According to r²SCAN, RhFeAs [P2₁/m] has an average atomic basin volume of iron from Bader analysis of 10.5 Å3, an average atomic basin volume of rhodium from Bader analysis of 15.8 Å3 and an average atomic basin volume of arsenic from Bader analysis of 15.0 Å3.
At the r²SCAN level, IrYB₄ [Cmmm] shows an interband imaginary permittivity ε″ at 0.5 eV of 19, an interband imaginary permittivity ε″ at 0.75 eV of 16, an interband imaginary permittivity ε″ at 1 eV of 13, an interband imaginary permittivity ε″ at 1.25 eV of 10, an interband imaginary permittivity ε″ at 1.5 eV of 9.3 and an interband imaginary permittivity ε″ at 2 eV of 6.8.
According to r²SCAN, InIr₂Ca₂Ge₃ [Cm] has a Fermi-level density of states of 0.37 per eV per atom.
According to r²SCAN, Au₃Pd₄Sb₂ [C2/m] has a reflectivity (450 nm) of 51 %, a reflectivity (550 nm) of 56 %, a reflectivity (633 nm) of 59 % and a reflectivity (650 nm) of 60 %.
At the r²SCAN level, Ga₂In₃F₉ [R-3c] shows an In 5s orbital occupancy per atom of 1.8, an occupied In 5s band centre relative to the VBM of -0.98 eV, an In 5p orbital occupancy per atom of 0.4, an occupied In 5p band centre relative to the VBM of -3.47 eV, a Ga 4s orbital occupancy per atom of 0.4 and an occupied Ga 4s band centre relative to the VBM of -7.31 eV.
According to r²SCAN, LaRu2Ga3 [P6/mmm] has a ρ × λ (worst axis) of 27.7 ×10⁻¹⁶ Ω m².
According to r²SCAN+U, Pu₂CsF₈ [C2/m] has a magnetization M of 0.82 μB per atom.
According to r²SCAN+rVV10, BaNp2S4 [Cmcm] has a free-carrier plasma frequency of 0.35 eV, an RMS Fermi velocity of 1.44 ×10⁵ m/s, a resistivity–mean free path product (ρλ) of 681 ×10⁻¹⁶ Ω m², a minimum plasma frequency of 0.25 eV, a maximum plasma frequency of 0.39 eV and a product of resistivity and electron mean free path along the most favourable axis of 569 ×10⁻¹⁶ Ω m².